[r2SCAN] (10-10) Ru3PtGa4 surface [R-3m], 4.9 Å thick: specific surface energy = 2.07 J m⁻²
[BLYP] (010) Cs2Cd2SPo2 surface [C2/m], 7.1 Å thick (remark: doubtful: it includes the strain energy of another functional's geometry): specific surface energy = 0.22 J m⁻²
[HSE06] Fr4RbBr5 [Immm], (010) surface, 3.6 Å film: specific surface energy = 0.09 J m⁻²
[HSE06] Cs4Cl3Br [I4/mmm], (100) surface, 7.0 Å film: specific surface energy = 0.08 J m⁻²
[HSE06] (010) WAs2 surface [C2/m], 6.6 Å thick (remark: doubtful: it includes the strain energy of another functional's geometry): specific surface energy = 1.51 J m⁻²
[r2SCAN] (100) CrIr2Rh surface [I4/mmm], 7.5 Å thick (remark: doubtful: it includes the strain energy of another functional's geometry): specific surface energy = 2.92 J m⁻²
[PBEsol] (100) MnCo4Ni4 surface [I4/mmm], 14.8 Å thick: specific surface energy = 2.76 J m⁻²
[HSE06] (100) SrPdZnGe2 surface [I-4m2], 6.4 Å thick (remark: doubtful: it includes the strain energy of another functional's geometry): specific surface energy = 0.99 J m⁻²